Compound; System; Method; Remark; Result
amorphous indium zinc oxide with an atomic In:Zn ratio of 2:1; "O atom (bonded to 3 In and 1 Zn; 3.39 Å from the defect) at interstitial H (charge -1; as a hydroxyl; nearest metals In at 2.5 Å, Zn at 2.5 Å, In at 2.6 Å, In at 2.7 Å and In at 3.0 Å)"; DFT-r2SCAN; "such values missed their lab check; a learned potential made the glass; it may ionize in a larger cell; metals trap two of the electrons, and in HSE06 such forms are almost never as stable as charge +1"; "¹⁷O quadrupole coupling constant (C_Q) -1.78 MHz; EFG asymmetry parameter η 0.10"
free-standing (001) slab of tetragonal (P42/nmc) HfO2 with 6 cation layers; 3.6 × 3.6 × 5.2 Å cell setting, +3% equibiaxial strain, adsorbate-free; r²SCAN+rVV10; "not checked against measurements; it may have no barrier to the lower form; only metastable"; "magnitude of the cation off-centring relative to the anions, parallel to the surface, at the centre of the film 0.116 Å; magnitude of the out-of-plane cation–anion polar displacement at the film center 0.000 Å"
freestanding ZrO2 membrane with (001) faces and 6 cation layers, derived from the antipolar orthorhombic Pbca polymorph; indexed on a 10.1 × 5.3 × 5.1 Å cell, bare, doped with 2 N for O and 1 O vacancy per 53 Å² cell, dopants in the second cation layer; r²SCAN+rVV10; "this method missed its lab check; includes a lasting rearrangement of the host; includes a move of the O vacancy to the surface; the doped film is only metastable with the dopants in the middle; includes a rearrangement of a face with the dopants in the middle"; ΔE_seg referenced to the centre of the slab (negative favours segregation) -0.373 eV per N
elementary step H2O* ⟶ OH* + H* on a Ru(10-15) surface precovered with 4-isopropyltoluene at 0.6 nm⁻²; 1.69 nm² cell, cymene: p-cymene; RPBE//rev-vdW-DF2; the search may have missed a lower arrangement of the layer; "activation energy from the adsorbed reactant 1.03 eV; reverse activation barrier from the separately adsorbed products 1.77 eV"
reaction Rh(C2H4)2(acac)* → Rh(CH3C(O)CHC(CH2)O)(C2H4)2* + H* on Rh(111) precovered with 7.6 CO per nm²; 1.57 nm² cell, acac: acetylacetonate; rev-vdW-DF2; this method missed its lab check on clean surfaces' barriers; "activation energy from the adsorbed reactant 0.58 eV; ΔΔE_TS (covered − clean, each vs. gas phase) 0.81 eV"
solution-phase oxidation by HO2⁻ of the Si–Si linkage in SiH2(SiH3)–SiH3 (a cluster mimicking silicon, with water as solvent); no further explicit waters, etchant at 1 mol/L, an alternative to the lowest path found, multistep oxidation; ωB97M-V/C-PCM//B3LYP-D4; "this method missed its lab check; rough, as a constrained structure stands in for a saddle; with so few waters the barrier may be far off"; activation free energy at 25 °C (largest rise from the reactants or any earlier minimum) 31.4 kJ mol⁻¹
clean (010) surface of β-Ga2O3; "F atom (bonded to Mo; F-Mo 1.81 Å; one of 2 alike) of intact adsorbed MoF6, adsorbed at a surface density of 0.73 × 10¹⁴ per cm²"; r²SCAN on r²SCAN+rVV10 geometries; "the surface is metastable, as it has a lower form; partly dissociated, with a bond stretched by over 18%; at best metastable, as a reacted form is lower; a bond of the surface opens; less sure, as electrons probably drifted into a level that the hole pulls down"; "atoms-in-molecules (AIM) charge on F with the core vacancy present and its charge counted 0.06 e; screening electrons gained by the adsorbate with the core hole (Bader count, which overstates charge transfer) 0.36"
hydroxylated (111)-oriented slab of bixbyite In2O3 with 3.4 bridged OH groups per nm²; "C atom (in CH3O; bonded to 3 H and O) of the adsorbed product of the step OH* + MeOH → OMe* + H2O, adsorbed at a surface density of 0.56 × 10¹⁴ per cm²"; r²SCAN ΔSCF on r²SCAN+rVV10 geometries; "not checked against measurements; the product may have lower forms"; "BE(C 1s) − BE(1s of C bonded to 3 H and O in gaseous MeOH) -2.06 eV; initial-state part of the C 1s shift (relative to C bonded to 3 H and O in gaseous MeOH) -0.32 eV; final-state (screening) part of the C 1s shift (relative to C bonded to 3 H and O in gaseous MeOH) -1.74 eV"
bare Si0.5Ge0.5(100), with buckled dimers (p(2×2)); Cl atom (bonded to Al, and to Si of the surface) of intact adsorbed AlMe2Cl, coverage 0.82 per nm²; PBEsol ΔSCF on r²SCAN+rVV10 geometries; "not checked against measurements; one random arrangement of the alloy; at best metastable, as a reacted form is lower"; Cl 2p3/2 chemical shift referenced to Cl bonded to Al in gas-phase DMAC (dimethylaluminum chloride) -0.98 eV
reaction Hf(cyclo[C(CH2)CHCHCHCH])(MeCp)* → Hf(MeCp)* + cyclo[C(CH2)CHCHCHCH]* on Si-terminated HfSi(210) (axes b < c < a); -; rev-vdW-DF2; -; "breaking Hf-C bond distance at the TS 3.75 Å; TS imaginary mode frequency with a frozen slab (absolute value) 41 1/cm; transition-state net Bader charge of the adsorbate -0.41 e; ZPE difference between transition state and initial state -0.02 eV"
aqueous reaction between the NH2O⁻ anion and GeH3-H that breaks the Ge–H bond; direct reaction in 1 M etchant without forming an adduct, 3 extra explicit solvent waters; ωB97M-V/SMD//B3LYP-D4; "this method missed its lab check; no saddle was found, so a constrained structure stands in for it"; ΔE_elec(TS1), Ge–O forms and Ge–H breaks, referenced to separated reactants 79.9 kJ mol⁻¹
aqueous cleavage of the Ge-Ge bond of GeH3-GeH3 (a cluster model of germanium) by water (helped by H3PO4); direct reaction in 1 M etchant without forming an adduct, 3 extra explicit solvent waters; r²SCAN-D4/SMD//B3LYP-D4; "this method missed its lab check; the change with temperature is unreliable; ωB97M-V's barriers for Ge and SiGe are far above those from measured etch rates"; "base-10 logarithm of the per-bond Eyring rate in s⁻¹ at 80 °C and an etchant concentration of 1 mol L⁻¹ -13.6; base-10 logarithm of the per-bond Eyring rate in s⁻¹ at 160 °C and an etchant concentration of 1 mol L⁻¹ -10.4"
α-cristobalite SiO2(101) with 4.9 single silanols per nm²; "C atom (in C12H14O3Y; bonded to 3 C and Y; C-C 1.41 to 1.49 Å, C-Y 2.71 Å) of the adsorbed product of the step O-Y(MeCp)2* + O3 → O-Y(MeCp)(MeCpO3)* (earlier: Y(MeCp)3 binds at O-H and loses MeCp as MeCpH), coverage 0.61 per nm²"; r²SCAN+rVV10; the product may have lower forms; Δz above the uppermost heavy atom of the adsorbate-free surface 3.3 Å
substitutional Cl on the O site in amorphous In-Ga-O (In:Ga = 1:1); n-type limit (EF at the CBM), references ½Cl2 and ½O2; DFT-r2SCAN; "a learned potential made the glass; not checked against measurements"; standard deviation of the defect formation energy across sites (q = +1) 0.33 eV
Hf(NMe2)4 adsorbed on bare TiC(100); coverage 0.82 per nm², intact; vdW-DF2; -; shortest Hf-C bond length between adsorbate and surface 2.52 Å
clean diamond C(100)(2×1), symmetric-dimer reconstruction; "surface C atom (bonded to 3 C, and to Hf of the adsorbate; 0.1 Å above the adsorbate-free surface's top heavy atom) beside reacted Hf(NMe2)4 (split into C8H23HfN4 (on C) and H (on C)), adsorbed at a surface density of 0.99 × 10¹⁴ per cm²"; r²SCAN+rVV10; other products may be lower; "shortest C-C bond distance 1.53 Å; longest C–C bond length 1.63 Å; substrate–adsorbate bond distance d(C–Hf) 2.32 Å"